Computed values

## monoclinic HfO2, nearest-neighbor Zr(Hf)–Ti(Hf) pair, charge -1, spin 1/2, about C1 symmetry, nucleus: O with 1 Ti at 2.03 Å, 1 Zr at 2.03 Å and 1 Hf at 2.09 Å, 2.03 Å from the atom with the most spin
r²SCAN on HSE06 geometries results
remark: in a test radical the isotropic part was over 25% off the all-electron value
isotropic part of the ¹⁷O hyperfine tensor: 2.64 MHz
axial component of the ¹⁷O hyperfine tensor, (A∥ − A_iso)/2: -1.61 MHz

## m-ZrO2, nearest-neighbor V(O)–Nb(Zr) pair, charge -2, spin 1/2, on the O site with 4 Zr at a mean 2.21 Å, about C1 symmetry, nucleus: O with 3 Zr at 2.04 to 2.17 Å, 3.55 Å from the atom with the most spin
HSE06 hybrid DFT results
isotropic part of the ¹⁷O hyperfine tensor: -6.92 MHz
axial component of the ¹⁷O hyperfine tensor, (A∥ − A_iso)/2: -2.81 MHz
∫(ρ↑ − ρ↓) dV over the atom's Voronoi cell: 0.026 electrons
s-orbital spin population in the atom's PAW sphere: 0.001 electrons
p contribution to the site's PAW-sphere spin magnetisation: 0.013 electrons

## B1 MgO, nearest-neighbor H(i)–Ti(Mg) pair, charge -1, spin 1, about C3v symmetry, nucleus: O with 6 Mg at 2.09 to 2.12 Å, 3.61 Å from the atom with the most spin, mean of 3 alike
HSE06 hybrid DFT results
isotropic part of the ¹⁷O hyperfine tensor: -0.26 MHz
axial component of the ¹⁷O hyperfine tensor, (A∥ − A_iso)/2: -0.31 MHz
¹⁷O NQCC: 0.12 MHz
∫(ρ↑ − ρ↓) dV over the atom's Voronoi cell: 0.003 electrons
p contribution to the site's PAW-sphere spin magnetisation: 0.001 electrons

## θ-Al2O3 (space group C2/m), Mg on Al's site next to a vacancy of O, charge 0, spin 1/2, on the O site with 3 Al at a mean 1.83 Å and the Al site with 6 O at a mean 1.93 Å, about C1 symmetry, nucleus: O with 3 Al at 1.74 to 1.89 Å, 1.74 Å from the atom with the most spin, the lower in isotropic coupling's size of 2 such
HSE06 hybrid DFT results
remark: this charge is never the stable one
isotropic part of the ¹⁷O hyperfine tensor: -31.1 MHz
axial component of the ¹⁷O hyperfine tensor, (A∥ − A_iso)/2: -6.16 MHz
¹⁷O NQCC: 4.05 MHz
η: 0.32
∫(ρ↑ − ρ↓) dV over the atom's Voronoi cell: 0.038 electrons
s-orbital spin population in the atom's PAW sphere: 0.004 electrons

## HfZrO4 (space group Pc), nearest-neighbor W(Hf)–Al(Zr) pair, polar orthorhombic phase, Hf and Zr in alternate (001) planes, charge 0, spin 1/2, about C1 symmetry, nucleus: O with 1 W at 1.97 Å, 1 Hf at 2.19 Å and 1 Zr at 2.26 Å, 1.97 Å from the atom with the most spin
PBEsol on HSE06 geometries results
isotropic part of the ¹⁷O hyperfine tensor: 2.38 MHz
axial component of the ¹⁷O hyperfine tensor, (A∥ − A_iso)/2: -4.84 MHz
¹⁷O NQCC: 2.64 MHz
∫(ρ↑ − ρ↓) dV over the atom's Voronoi cell: 0.043 electrons

## monoclinic Ga2O3, nearest-neighbor S(O)–Be(Ga) pair, charge 0, spin 1/2, on the Ga site with 4 O at a mean 1.84 Å and the O site with 3 Ga at a mean 1.91 Å, about Cs symmetry, nucleus: O with 1 Be at 1.61 Å and 2 Ga at 1.84 to 1.93 Å, 2.81 Å from the atom with the most spin, mean of 2 alike
HSE06 hybrid DFT results
remark: this charge is never the stable one
isotropic part of the ¹⁷O hyperfine tensor: -10.6 MHz
axial component of the ¹⁷O hyperfine tensor, (A∥ − A_iso)/2: -8.08 MHz
¹⁷O NQCC: 5.32 MHz
η: 0.43
∫(ρ↑ − ρ↓) dV over the atom's Voronoi cell: 0.046 electrons
s-orbital spin population in the atom's PAW sphere: 0.002 electrons

## rutile TiO2 (space group P42/mnm), Ni on Ti's site, charge +2, spin 1, about Cs symmetry, nucleus: O with 1 Ni at 1.87 Å and 2 Ti at 1.93 to 2.10 Å, 2.6 Å from the atom with the most spin
PBEsol on HSE06 geometries results
remark: a lower, rearranged state exists; the ground state is unsure; not a gapped ground state in this method
isotropic part of the ¹⁷O hyperfine tensor: -2.54 MHz
axial component of the ¹⁷O hyperfine tensor, (A∥ − A_iso)/2: 1.96 MHz
¹⁷O NQCC: -7.12 MHz
∫(ρ↑ − ρ↓) dV over the atom's Voronoi cell: 0.035 electrons

## cassiterite (SnO2), Ag(Sn) defect, charge -1, spin 1, about D2h symmetry, nucleus: O with 2 Sn at 2.02 Å and 1 Ag at 2.14 Å, 2.14 Å from the atom with the most spin, mean of 4 alike
HSE06 hybrid DFT results
isotropic part of the ¹⁷O hyperfine tensor: -37.9 MHz
axial component of the ¹⁷O hyperfine tensor, (A∥ − A_iso)/2: -15.0 MHz
¹⁷O NQCC: 7.51 MHz
η: 0.16
∫(ρ↑ − ρ↓) dV over the atom's Voronoi cell: 0.176 electrons
s-orbital spin population in the atom's PAW sphere: 0.010 electrons